* ZnMn3O7 (space group R-3), +2% biaxial strain in the (0001) plane: DFT-PBEsol largest atomic spin magnetic moment 2.453 μ_B, E_strain 8.440 meV per atom, average of the two in-plane principal stresses (tension taken as positive) 6.637 GPa